When the reaction Co(EtCp)2* → Co(EtCp)* + (EtCp)* on Si-terminated CoSi2(111) precovered with 16.1 Si per nm² (surface cell area 1.49 nm²) is calculated with optB88-vdW//rev-vdW-DF2 (remark: the same calculation in rev-vdW-DF2 missed its lab check on clean surfaces' barriers; DFT didn't follow the whole path), the activation barrier from the adsorbed reactant is 1.75 eV and the energy of the transition state relative to the gas-phase reactant is -0.10 eV.
We ran RPBE//rev-vdW-DF2 on the reaction Al(C2H5)3* → Al(C2H5)2* + C2H5* on Al-terminated γ-TiAl(110) precovered with 6.6 I per nm² (surface cell area 1.37 nm²) (remark: the surface itself rearranges; may include a further rebuilding of the surface; only an estimate, as no saddle converged; the reactant is unbound in this method, so this means little) and found that its activation barrier from the adsorbed reactant is 2.19 eV.
We ran rev-vdW-DF2 on the reaction CH3CH2I* → CH3CHI* + H* on Rh(111) precovered with 6.0 Cl per nm² (1.01 nm² cell) (remark: this method missed its lab check on clean surfaces' barriers) and found that its activation barrier from the adsorbed reactant is 0.97 eV and its reverse activation barrier from the separately adsorbed products is 0.68 eV.
When the decomposition of surface-bound MoOF4 to surface-bound MoF4 and O on Mo(110) with 10.7 coadsorbed CO per nm² (surface cell area 1.12 nm²) is calculated with optB88-vdW//rev-vdW-DF2 (remark: the same calculation in rev-vdW-DF2 missed its lab check on clean surfaces' barriers; a ligand has nearly left the adsorbed molecule; the barrier may be far too high, as the path may not begin at the reactant's lowest pose; the saddle has no imaginary mode on a rigid slab), the activation barrier from the adsorbed reactant is 0.67 eV.
When the reaction Ru(Me-amd)2(CO)2* → Ru(Me-amd)(CO)2* + Me-amd* on Ru(0001) precovered with 4.4 C2H5 per nm² (1.59 nm² cell, Me-amd: N,N'-dimethylacetamidinate) is calculated with RPBE//rev-vdW-DF2 (remark: the layer rearranges into a higher form than its reference, and a lower one may exist; the search may have missed a lower arrangement of the layer; DFT didn't follow the whole path; the reactant is unbound in this method, so this means little), the activation barrier from the adsorbed reactant is 0.42 eV.
We ran RPBE//rev-vdW-DF2 on the Cp-forming step cyclo[CH(SiH3)CHCHCHCH]* → (Cp)* + SiH3* at the Si-terminated ZrSi2(021) surface (c < a < b axis convention) and found that its activation barrier from the adsorbed reactant is 0.84 eV and its energy of the transition state relative to the gas-phase reactant is 0.83 eV.
We ran RPBE//rev-vdW-DF2 on the reaction SiH4* → SiH3* + H* on Ni/Si-terminated NiSi(111) precovered with 1.9 Me-amd per nm² (1.54 nm² cell, Me-amd: N,N'-dimethylacetamidinate) (remark: an adsorbed state may be short-lived; the search may have missed a lower arrangement of the layer) and found that its activation barrier from the adsorbed reactant is 0.57 eV.
We ran rev-vdW-DF2 on the reaction Ru(acac)2(CO)2* → Ru(CH3C(O)CC(CH3)O)(acac)(CO)2* + H* on Al-terminated RuAl(100) precovered with 4.3 C2H5 per nm² (1.61 nm² cell, acac: acetylacetonate) (remark: this method missed its lab check on clean surfaces' barriers) and found that its activation barrier from the adsorbed reactant is 0.45 eV.
When cyclo[CCHCHCHCHCH]* → cyclo[CCCHCHCHCH]* + H* on the Si-terminated (110) surface of Mo5Si3 is calculated with RPBE//rev-vdW-DF2, the activation barrier from the adsorbed reactant is 1.06 eV.
When the reaction Al(dmap)Cl* → AlCl* + dmap* on Al/Cu-terminated θ-CuAl2(101) (dmap: 1-dimethylamino-2-propoxide) is calculated with rev-vdW-DF2 (remark: this method missed its lab check), the activation barrier from the adsorbed reactant is 1.34 eV.
When SiH3I* dissociation into SiH2I* + H* on ScSi(010) (Sc/Si termination, c < a < b setting) is calculated with r2SCAN+rVV10//rev-vdW-DF2 (remark: the same calculation in rev-vdW-DF2 missed its lab check; a pose with a barely broken bond is lower; the path may rise further; the barrier may be far too high, as the path may not begin at the reactant's lowest pose; it probably has a faster way to split; only an estimate, as no saddle converged), the activation barrier from the adsorbed reactant is 1.24 eV.
We ran optB88-vdW//rev-vdW-DF2 on breakdown of SiHN(CH3)2 already adsorbed on Si/Ti-terminated Ti5Si3(0001) into N(CH3)2* and SiH* (remark: the same calculation in rev-vdW-DF2 missed its lab check; the program warned about an electronic state) and found that its activation barrier from the adsorbed reactant is 0.98 eV.
We ran RPBE//rev-vdW-DF2 on the decomposition of surface-bound IrF6 to surface-bound IrF5 and F on Ir(211) with 3.7 coadsorbed Al atoms per nm² (surface cell area 1.09 nm²) (remark: the surface itself rearranges; it may split as it lands; the top lies below the separated reactants or products) and found that its activation barrier from the adsorbed reactant is -0.01 eV.
When the reaction Si2H6* → 2 SiH3* on Si-terminated tetragonal MoSi2(112) precovered with 1.8 C6H6 per nm² (surface cell area 1.65 nm²) is calculated with r2SCAN+rVV10//rev-vdW-DF2 (remark: the same calculation in rev-vdW-DF2 missed its lab check on clean surfaces' barriers), the activation barrier from the adsorbed reactant is 1.08 eV and the energy of the transition state relative to the gas-phase reactant is 0.59 eV.
We ran r2SCAN+rVV10//rev-vdW-DF2 on the reaction Al(CH3)2* → Al(CH3)* + CH3* on Al/Cu-terminated η2-CuAl(001) (axes b < c < a) (remark: the same calculation in rev-vdW-DF2 missed its lab check) and found that its activation barrier from the adsorbed reactant is 0.47 eV.
When the reaction SiClI* → SiI* + Cl* on Si-terminated HfSi(210) (axes b < c < a) is calculated with rev-vdW-DF2 (remark: this method missed its lab check), the activation barrier from the adsorbed reactant is 0.11 eV.